Calculations on a WIr(010) slab [Pnma, orthorhombic] with r2SCAN meta-GGA (remark: on (010), with the saddle 0.29 eV below the gas) yield a kinetic barrier to dissociative adsorption of H2O gas with the r2SCAN meta-GGA of 0.00 eV. With r2SCAN+rVV10, we obtain for Cd14TiSe16 [Pma2, orthorhombic] a bulk modulus B of 44 GPa. With r2SCAN+U, we obtain for FeAlSi4O11 [P1, triclinic] an atomic volume of 13.6 Å^3/atom. With r2SCAN meta-GGA, we obtain for Li3Cu3Zn2Al6SeS13 [P1, triclinic] a bulk modulus B of 68 GPa. With r2SCAN+U+rVV10, we obtain for a Cu6TaO8Cl(110) slab [Fm-3m, cubic] (remark: may be polar) a specific surface energy of 1.29 J/m^2. With r2SCAN meta-GGA, we obtain for TiNiCu2 [Pmmn, orthorhombic] a transport spin polarization (negative if minority spins dominate) of 0.00 %, a smallest principal plasma frequency of 2.92 eV, a maximum directional plasma frequency ω_p,max of 4.78 eV, a ρ_0λ of 13.3 10⁻¹⁶ Ω m², a ρ_0λ along the optimal transport axis of 8.6 10⁻¹⁶ Ω m² and a ρλ along the worst axis of 20.1 10⁻¹⁶ Ω m². With HSE06 with spin-orbit coupling where it matters, at 300 K, we obtain for ZnBe3Se4 [Pmm2, orthorhombic] a hole density-of-states effective mass (HSE06) of 0.61 m_0. With r2SCAN+rVV10, we obtain for Bi2SeS2 [R-3m] an atomic volume of 27.2 Å^3/atom. With r2SCAN meta-GGA, we obtain for ScGeS [P4/nmm] a formation enthalpy of -1.32 eV/atom. With r2SCAN meta-GGA, we obtain for Ta7MoN8 [P-6, hexagonal] a calculated band gap of 0.00 eV. With r2SCAN meta-GGA, we obtain for MgCuGe [P4/nmm] an atomic volume of 16.3 Å^3/atom. Calculations on magnesium oxide [P63/mmc, hexagonal] with r2SCAN meta-GGA yield a volumetric mass density of 3.57 g/cc, a decomposition energy (negative if stable) of 66 meV per atom and a cohesive energy of 5.18 eV/atom. In experiments on MgO (Fm-3m), the cohesive energy is 1000 kJ/mol. In experiments on MgO (rock salt, Fm-3m), the density is 3.584 g/cm³ (298 K, X-ray density). Calculations on a LiMgSb(102) slab [P42/mmc, tetragonal] with r2SCAN+rVV10 yield a valence band maximum below the vacuum level of 3.95 eV. Calculations on GaAlO3 [R3c, rhombohedral] with r2SCAN meta-GGA yield a bulk modulus B of 244 GPa. Calculations on the (001) surface of Sc2Rh3Ga9 [C2/c] with r2SCAN meta-GGA yield a specific surface energy of 1.45 J/m^2. Calculations on the (021) surface of Ni16Ge14BAs [Pm] (slab: large) with r2SCAN meta-GGA yield an adsorption energy of H2O calculated with the r²SCAN functional of -0.51 eV, an adsorption energy of NH3 calculated with the r²SCAN functional of -0.95 eV and a ΔE_ad(H2O) − ΔE_ad(NH3) from DFT with r²SCAN of 0.44 eV. Calculations on MgReN2 [P63/mmc, hexagonal] with r2SCAN meta-GGA yield a net magnetic moment μ of 0.00 Bohr magnetons per atom. Calculations on Mg5Rh2Pt4Sn [P4/mmm, tetragonal] with GGA-PBEsol yield a net magnetic moment μ of 0.00 Bohr magnetons per atom. Calculations on Th2N2Te [I4/mmm, tetragonal] with r2SCAN meta-GGA yield a calculated band gap of 2.03 eV. Calculations on YAlH6 [R-3m, rhombohedral] with r2SCAN meta-GGA yield a volumetric mass density of 3.00 g/cc, a decomposition energy (negative if stable) of 36 meV per atom and a cohesive energy of 3.07 eV/atom. With r2SCAN+rVV10, we obtain for a SnSiI8(221) slab [P213, cubic] a specific surface energy of 0.12 J/m^2. Calculations on the (100) surface of ZrTiCo4 [F-43m] with r2SCAN meta-GGA yield a specific surface energy of 2.51 J/m^2. Calculations on Ni4MnRe2As4TeO26 [P-1, triclinic] with r2SCAN+U+rVV10 yield an atomic volume of 11.0 Å^3/atom. Calculations on NbRuSi2 [Pnma, orthorhombic] with r2SCAN meta-GGA yield an atomic volume of 14.3 Å^3/atom.